DFT results

Cr on a lattice site in open-framework Si (Si24) was studied in r2SCAN, against HSE06's band edges, where its acceptor ionization energy ΔEA from the valence band edge equals 0.65 eV and its energy separation between the deepest defect level and the nearest band edge equals 0.38 eV.
Within r2SCAN+rVV10, a (112̄0)-oriented surface of hexagonal antiperovskite Ba₃SbN (P6₃/mmc) is found to have a surface energy per unit area of 0.70 J m-2.
NiGeSb (Pbca) was studied in r2SCAN, where its ρ_calc equals 7.85 g cm⁻³, its decomposition energy (negative if stable) equals 44 meV per atom, its energy of cohesion equals 3.83 eV/atom and its DOS at EF equals 0.18 per eV per atom.
Within r2SCAN, Sc₅Si₆ (Cmcm) is found to have a V/N of 17.7 Å^3/atom.
A neutral vacant Si site in α-Mg₂SiO₄ was studied in r2SCAN, where its ΔM_tot per vacancy equals 0.00 μ_B.
YNb₃₁N₃₂ (Pm3̄m) was studied in r2SCAN, where its V/N equals 10.8 Å^3/atom.
Cs2NiO2 (I4/mmm) was studied in r2SCAN+U+rVV10, where its B0 equals 29 GPa.
Ba₁₅PdHf₁₆O₄₈ (Imm2) was studied in PBEsol, where its shear modulus G equals 96 GPa and its Young's modulus equals 242 GPa.